Simulation summary

formula & symmetry & system & functional & remark & defect–dislocation binding energy at EF = EV + 0.76 eV, positive for attraction [eV] & defect–dislocation binding energy at EF = EV + 2.61 eV, positive for attraction [eV] \\
\hline
silicon carbide (SiC) & P63mc & Si-site Cr at the Si-core 90° partial (Shockley type, basal plane), 4H polytype, Burgers vector 1/3⟨1-100⟩, line along ⟨11-20⟩, glide plane (0001), core structure: glide set, with the single-period reconstruction, one defect per 12.3 Å of line & HSE06 on r2SCAN geometries & the same calculation in r2SCAN missed its lab check in Si & 1.54 & 1.65 \\